According to DFT-r2SCAN, trigonal Ge2Sn5C5 (P3m1) (under 1 GPa) has a lattice constant a of 3.248 Å, a lattice constant c of 23.03 Å, a mass per unit volume of 6.307 g/cm^3, an average nearest-neighbor distance ⟨dNN⟩ of 2.097 Å and a mean radius of the first coordination shell around the tin site of 2.213 Å.
According to DFT-PBEsol, orthorhombic MnFe2 (Cmme) ((100) plane strained biaxially by +2.4%) has a lattice constant a of 2.701 Å, a lattice constant b of 4.015 Å, a lattice constant c of 12.15 Å, a mass per unit volume of 8.399 g/cm^3, an average nearest-neighbor distance ⟨dNN⟩ of 2.406 Å and a distance from iron to the closest atom in its first coordination shell of 2.419 Å.